Calculations on hexagonal InAuY [P-62m] with Ziman's formula (on r²SCAN's electron-phonon coupling, with PBEsol's spin-orbit correction) yield a r2SCAN phonon-limited temperature coefficient of resistivity α at 300 K with any correction for spin-orbit coupling of 0.342 % per K.
Calculations on Sc4Sb3Se [Cmmm] with Ziman's formula (on r²SCAN's electron-phonon coupling, with PBEsol's spin-orbit correction) yield a r2SCAN phonon-limited temperature coefficient of resistivity α at 300 K with any correction for spin-orbit coupling of 0.369 % per K.
Calculations on hP12-tungsten diboride with Ziman's formula (on r²SCAN's electron-phonon coupling, with PBEsol's spin-orbit correction) yield a r2SCAN phonon-limited temperature coefficient of resistivity α at 300 K with any correction for spin-orbit coupling of 0.433 % per K.
With Ziman's formula (on r²SCAN's electron-phonon coupling, with PBEsol's spin-orbit correction), we obtain for Hf3Se2 [I4/mmm] a r2SCAN phonon-limited temperature coefficient of resistivity α at 300 K with any correction for spin-orbit coupling of 0.347 % per K.